Computed values

HISS predicts that a Ga dangling bond back-bonded to three As atoms near the Al2O3/In0.5Ga0.5As(110) interface (1.2 Å into the In0.5Ga0.5As from interface 1, the upper (110) face of In0.5Ga0.5As against Al2O3, total charge -1, reaction: Ga-H + H in a bond of the channel → bare Ga + H2) (remark: one path at one site in one model; the atom ends bonded to another, not bare; the bonds that change differ from those named; not checked against measurements) has an energy of the final state relative to the neutral dangling bond alone, H2 in the gas and an electron at the conduction edge of In0.5Ga0.5As of 0.42 eV.